Formula, Symmetry, Case, Functional, Largest lasting moment of a d shell in the paramagnet [μB], Largest instantaneous moment of a d shell [μB], Mass enhancement of the quasiparticles
Sc4PtNi2Al, R-3m, -0.5% (0001) biaxial strain, PBEsol+DMFT, 0.103, 1.020, 1.146
RuPd2Au6, Immm, -, PBEsol+DMFT, 1.508, 2.002, 2.240